{"compound": "the transition state for diffusion of H into the Al/Ru-terminated RuAl(110) surface", "system": "the most weakly bound atom of an adsorbed layer of 10.5 H atoms/nm² (8 per cell), with the others left on the surface, between its most stable site up to 2.15 Å deep and that 2.15 to 4.3 Å deep", "method": "rev-vdW-DF2", "Δr_max of the host atoms (due to all H in the cell) [Å]": 0.25, "substrate deformation energy per supercell caused by all its H atoms [eV]": 0.54}